Calculated properties

monoclinic Na2CaHfTe4 [P2/m], ε_biax = -2.4% in the (001) plane, all other strains zero / PBEsol (remark: without LO-TO splitting) / ω_max(Γ) 222 cm⁻¹
HfNb3 [P4/mmm] / PET-OMAD-S (machine-learned potential) (remark: without LO-TO splitting) / ω_max(Γ) 190 cm⁻¹
ilmenite-type zinc metagermanate [R-3] / PBEsol (remark: without LO-TO splitting) / ω_max(Γ) 676 cm⁻¹
NaSnAs [R3m] / PBEsol (remark: without LO-TO splitting) / ω_max(Γ) 222 cm⁻¹